| crystal | system | functional | remark | transition level above valence band of In0.5Ga0.5As (+2/+1) [eV] |
|---|---|---|---|---|
| As on Ga's site near the interface of Al2O3 on As-terminated In0.5Ga0.5As(001) | 2.2 Å into the In0.5Ga0.5As from interface 2, the lower As-terminated (001) face of In0.5Ga0.5As against Al2O3, at a site bonded to 4 As | r2SCAN | one site in one model; one charge is only metastable; includes a wider rearrangement of the stack; the same calculation in HSE06 missed its lab check | -0.02 |